DFT results

low-density a-InGaZnO₄ model with ρ = 5.24 g·cm⁻³, Ga atom (bonded to 5 O; 3.62 Å from the defect) at an O vacancy holding one H (charge -1; as H on metal; the missing O was bonded to 1 Ga and 2 Zn; nearest metals Zn at 1.6 Å, Ga at 1.7 Å, Zn at 2.1 Å, Zn at 2.8 Å and Zn at 3.7 Å); DFT-r2SCAN (remark: not checked against measurements; a learned potential made the glass; it may ionize in a larger cell; metals trap two of the electrons, and in HSE06 such forms are almost never as stable as charge +1; without the cell's charged background, about 0.2 eV higher per unit of positive charge; with the core hole its sign may differ); initial-state Ga 1s core-level shift (CLS) from the mean Ga binding energy in the defect-free film: -0.56 eV; initial-state Ga 1s core-level binding energy shift relative to the same atom in the defect-free structure: -0.23 eV
am-Ga₂O₃, Ga atom (bonded to 5 O; 3.41 Å from the defect) at interstitial H (charge -1; as H on metal; nearest metals Ga at 1.5 Å, Ga at 2.9 Å, Ga at 2.9 Å, Ga at 3.0 Å and Ga at 3.3 Å); DFT-r2SCAN (remark: not checked against measurements; a learned potential made the glass; usually not the lowest form at this charge; without the cell's charged background, about 0.2 eV higher per unit of positive charge; with the core hole its sign may differ); initial-state Ga 1s core-level shift (CLS) from the mean Ga binding energy in the defect-free film: -0.21 eV; initial-state Ga 1s core-level binding energy shift relative to the same atom in the defect-free structure: 0.03 eV